Calculated properties

Calculations on Ti6VCrMn8 in I4/mmm, tetragonal with DFT (PBEsol) yield a bulk elastic modulus of 217 GPa.
Calculations on Cd2SnSTeSe in Cmcm, orthorhombic (lattice parameters set to Pb2SnSTeSe values) with DFT (PBEsol) yield a DOS near EF (about ±0.4 eV) of 0.254 states/eV per atom.
With PET-OMat-S (machine-learned potential), we obtain for SiGe in R3m, rhombohedral a ΔE relative to the P4322 configuration of 1.610 meV atom⁻¹.
With vdW-DF3-opt2, we obtain for TlCaSbBr6 in P312, trigonal (remark: doubtful) a me* of 1.05 mₑ.
Calculations on Y3TiO6 in R3, rhombohedral with PBEsol+U yield a calculated electronic band gap of 1.5 eV.
With DFT (r2SCAN), we obtain for SrSn3Ti4O12 in Amm2, orthorhombic (at 16 gigapascals) a longest Sn bond length in the first coordination shell of 2.443 angstrom and a relative change in volume ΔV/V0 of -14.88 %.
Calculations on Sc5CoGa4 in P4/mmm, tetragonal with LDA (VWN) yield a DOS near EF (about ±0.2 eV) of 0.484 states/eV per atom, a spin polarization near EF of -4.57 % and a maximum spin magnetic moment on a single atom of 0.565 μ_B.
Calculations on AlSeF in C2/m, monoclinic with r2SCAN+D3(BJ) (remark: doubtful: two programs disagree under rev-vdW-DF2) yield a length of lattice vector a of 12.66 angstrom.
With DFT (PBEsol), we obtain for CaEu2Al6Ge6 in P-31m, trigonal ((0001)-plane biaxial strain: -3%) an εzz (z normal to the (0001) plane) of 2.157 %.
With OFR2, we obtain for Y3Pd3Zn2Cd in Amm2, orthorhombic a DOS near EF (about ±0.2 eV) of 0.708 states/eV per atom.
With WC, we obtain for TiPd in P4/nmm, tetragonal (lattice parameters set to TiAu values) a DOS near EF (about ±0.2 eV) of 1.171 states/eV per atom and an avg. Fermi velocity vF of 2.506 10⁵ m/s.
Calculations on MgGeS3 in Pnma, orthorhombic with DFT (PBEsol) yield a me* of 0.41 mₑ.
With hybrid DFT (HSE06), we obtain for MgNi2Ga in P4_2/mmc, tetragonal (remark: doubtful: it includes the strain energy of another functional's geometry) an E_f of -0.3 eV per atom.
Calculations on MoVS3Se in Pm, monoclinic (lattice parameters set to HfVS3Se values) with r2SCAN+rVV10 yield an average nearest-neighbor distance ⟨dNN⟩ of 2.408 angstrom and an average distance from the Mo site to its 6 nearest neighbors of 2.497 angstrom.
With DFT (r2SCAN), we obtain for HgZn3S4 in P-43m, cubic (atomic ordering with P-42m symmetry) an average volume per atom of 21 Å^3/atom.
With SCAN, we obtain for TiPt3SiGe in P-6m2, hexagonal a DOS near EF (about ±0.2 eV) of 0.481 states/eV per atom, a spin polarization near EF of 27.02 % and a maximum spin magnetic moment on a single atom of 0.530 μ_B.